Computed values

GeHfLa (I4/mmm, No. 139) by r2SCAN => minimum Hf–Ge interatomic distance 2.89 Å, minimum La–Ge interatomic distance 3.19 Å
LiO₂₀Pa₉ (P1̄, No. 2) by r2SCAN => minimum Pa–O interatomic distance 2.25 Å, minimum Li–O interatomic distance 2.46 Å
Cs₂FeO₅Rb₄Zn (Cm, No. 8) by r²SCAN+U => minimum Fe–O interatomic distance 1.87 Å, minimum Zn–O interatomic distance 1.87 Å, minimum Rb–O interatomic distance 2.74 Å, minimum Cs–O interatomic distance 3.09 Å
CsRbS₂ (Pnma, No. 62) by r²SCAN+rVV10 => NN S–S separation 2.12 Å, minimum Rb–S interatomic distance 3.30 Å, minimum Cs–S interatomic distance 3.45 Å
BaMg₂Rh (Cmcm, No. 63) by r2SCAN => minimum Mg–Rh interatomic distance 2.73 Å, minimum Ba–Rh interatomic distance 3.16 Å
F₅Hg₂Mo (C2/m, No. 12) by r²SCAN+U => minimum Mo–F interatomic distance 1.93 Å, minimum Hg–F interatomic distance 2.70 Å
ZrNiPtAl (F-43m) by r2SCAN => minimum Ni–Al interatomic distance 2.72 Å, minimum Zr–Ni interatomic distance 2.72 Å, minimum Zr–Pt interatomic distance 2.72 Å
C₁₁H₆ClMnO₄S (P1̄, No. 2) by r²SCAN+rVV10 => minimum H–C interatomic distance 1.08 Å, minimum C–O interatomic distance 1.14 Å, NN C–C separation 1.39 Å, minimum C–Cl interatomic distance 1.74 Å, minimum Mn–C interatomic distance 1.79 Å, minimum C–S interatomic distance 1.84 Å